DFT-r2SCAN predicts that Hf4Mn2In5 (space group #10) has a bulk modulus of 92 GPa.
r2SCAN+rVV10 gives RbHgI3 (space group #14) a magnetic moment of 0.0 μB/atom.
DFT-r2SCAN gives La3Nb8O24 (space group #12) a shear modulus of 78 GPa and a Young's modulus of 206 GPa.
DFT-HSE06 predicts that Ce2ThO6 (space group Immm) has a computed band gap of 3.5 eV.
DFT-r2SCAN predicts that CuZn2AlS4 (space group I-42m) has an electronic permittivity by r2SCAN of 5.65.
DFT-HSE06 predicts that SrB4O7 (strontium tetraborate) (space group #31) has a computed least direct gap of 9.59 eV.
DFT-r2SCAN predicts that a neutral N vacancy in CdIn2GeN4 (space group #121) (nitrogen chemical potential at its upper limit) has a formation energy of 0.9 eV.
DFT-r2SCAN gives PdSnS (space group #198) a shear modulus of 50 GPa and a Young's modulus of 128 GPa.
an optimally tuned hybrid (PBE-based) predicts that orthorhombic BiSbSe3 has a tuned share of exact exchange at short range of 22.2 % and a spread of the Wannier function that it's tuned on of 3.76 Å².
r2SCAN+rVV10 gives the (21-31) facet of Hf3O (space group #167) a surface energy of 2.5 J/m2.
the study of a defect (r2SCAN, against HSE06's band edges) gives In on the Bi site in Bi2MgO5 (space group #61) a defect's formation energy in mid-gap, under the growth that favours it of 1.47 eV.
DFT-r2SCAN predicts that CoIr3 (space group #123) has a largest atomic moment of 1.91 μB, a magnetisation of 0.44 T, a size of the spin polarisation at Fermi level of 26 % and a lead of parallel spins over the best other order of 39 meV per magnetic atom.
DFT-r2SCAN predicts that ThHf5N6 (space group C2/m) (slab: large) has an adsorption energy of H by r2SCAN of -0.92 eV.
DFT-r2SCAN gives α-iron disilicide a mean energy of a set of vacancies of 0.85 eV.
QSGW gives Tl2ZrTe3 (space group P21/m) a least direct gap by QSGW of 0.81 eV.
DFT-PBEsol predicts that RhTe2 (space group Pa-3) has a shear modulus of 57 GPa and a Young's modulus of 146 GPa.
DFT-HSE06 predicts that Cu3PO4 (copper(I) phosphate) (space group #164) has a computed band gap of 2.0 eV.
DFT-r2SCAN gives Sr7Pa4ZrF44 (space group #1) a volume of 16 Å³/atom.
DFT-r2SCAN gives the (311) facet of Ti3V3C (space group #227) a surface energy of 2.3 J/m2.
DFT-r2SCAN predicts that La8ReZn7C8 (space group Cm) has a magnetic moment of 0.0 μB/atom.
r2SCAN+U gives V25O32 (space group #1) a volume of 10 Å³/atom.
DFT-r2SCAN gives Fe6Ga2Al (space group C2/m) a formation energy of -0.1 eV/atom.
r2SCAN+rVV10 predicts that ordered AgGa0.5Al0.5Se2 (space group #82) has an energy of the cheapest swap of two unlike atoms of -0.02 eV.
DFT-r2SCAN gives a neutral Mo vacancy in Y2Mo4O15 (space group #14) a change of the net moment by a vacancy of 2 μB.